Calculations on PtMn₃N in P4̄m2 with HSE12 yield a calculated energy band gap of 0.00 eV.

Calculations on Ni₂CoLa₆Ba₃ in P3̄1m with vdW-DF-cx yield a density of states within about 0.4 eV of the Fermi energy of 1.175 states/eV per atom.

Calculations on Ba2MnP2O8 in C2/m with GGA-PBEsol yield a magnetization M of 0.38 μ_B/atom.

Calculations on CuScOTe in R3̄m with GGA-PBEsol yield a ΔEf of -1.64 eV per atom.

Calculations on VPd5 in Cmmm with MEAM (force field) yield a Voigt–Reuss–Hill shear modulus of 59.62 GPa, a Hill-averaged Young's modulus of 163.6 GPa, a Poisson's ratio νH in the Hill approximation of 0.372, a polycrystalline P-wave velocity of 5.136 km/s, an isotropic aggregate VS of 2.320 km/s and a Debye temperature derived from elastic moduli of 318.9 K.

With r²SCAN, we obtain for In₂CdSiO₆ in R3 (+1.5% uniaxial strain along [0001]) (remark: doubtful) a directional harmonic mean hole mass ⟨1/mh*⟩⁻¹ of 2.504 m_e.

With SevenNet-l3i5 (machine-learned potential), we obtain for KLaRu2O6 in P4/mmm a single-crystal elastic constant C44 of 51.76 GPa, a Poisson's ratio νH in the Hill approximation of 0.343, a polycrystalline P-wave velocity of 6.272 km/s, an isotropic aggregate VS of 3.063 km/s and a Debye temperature derived from elastic moduli of 439.6 K.

Calculations on CrCoPt6 in P4mm (-2% biaxial strain in the (001) plane) with GGA-PBEsol yield an average volume per atom of 14.0 Å³/atom.

With HSE, we obtain for CaSbNO₂ in I4/mcm a calculated energy band gap of 0.91 eV.

Calculations on Co₃Fe₂Mn₅ in P4/mmm with SOGGA (remark: doubtful: the average over energy may be far from the value at the Fermi level itself, and can even change the other way) yield a density of states within about 0.2 eV of the Fermi energy of 0.966 states/eV per atom.

With GGA-PBEsol, we obtain for Be2Hg3SSe4 in I-4m2 an average volume per atom of 22.9 Å³/atom.

Calculations on SnRaLiNaSe₄ in I4̄ (-0.8% biaxial strain in the (001) plane) with HSE yield a strong-absorption edge at α = 10 × 10⁴ cm⁻¹ of 3.574 eV, an optical reflectance for 589 nm light of 16.40 %, a refractive index n (λ = 589 nm) of 2.361, an extinction coefficient κ (λ = 589 nm) of 0.000, a refractive index n (λ = 193 nm) of 2.327 and an extinction coefficient κ (λ = 193 nm) of 1.622.

With GGA-PBEsol, we obtain for Pb₃SrPo₄ in Pm3̄m a B0 of 39 GPa.

With PET-MAD-S 1.6 (machine-learned potential), we obtain for Ba₄SiCl₄ in C2/m a ΔEf of -2.11 eV per atom.

Calculations on PdZrSi₃ in P2/m with r²SCAN yield an average volume per atom of 16.5 Å³/atom.

Calculations on Sn₂TiS₆ in P3̄1m with DFT-LDA yield a density of states within about 0.2 eV of the Fermi energy of 0.148 states/eV per atom.

With HSE, we obtain for NbLuSe₄ in C2/c (-0.5% biaxial strain in the (001) plane) a calculated minimum direct band gap of 0.619 eV.

With GGA-PBEsol, we obtain for Sc₃N in R3̄c a density of states within about 0.2 eV of the Fermi energy of 1.321 states/eV per atom.

Calculations on Cu₇Hg₃ in C2/m (+3% uniaxial strain along [001]) with PET-OMAD-S (machine-learned potential) yield an E_strained − E_unstrained of 2.965 meV/atom and a uniaxial stress (tension positive) of 2.053 GPa.

Calculations on Nb₂Ti₃C₄ in C2/m with r²SCAN yield an average volume per atom of 11.7 Å³/atom.

With GGA-PBEsol, we obtain for WNbTaHfSi₂ in Amm2 a calculated energy band gap of 0.00 eV.

With HSE, we obtain for CoAg₂SiTe₄ in I4̄2m (+1.6% biaxial strain in the (001) plane) a maximum local spin moment of 2.515 μ_B.

With PET-OMat-S (machine-learned potential), we obtain for NiHf₂Si₂ in C2/m (-1.2% biaxial strain in the (001) plane) an E_strained − E_unstrained of 4.713 meV/atom and an average in-plane stress (σxx + σyy)/2 (tensile > 0) of -4.112 GPa.

With MACE-MPA-0 (machine-learned potential), we obtain for Co₃RhZr₄ in P4/mmm a B0 of 132 GPa.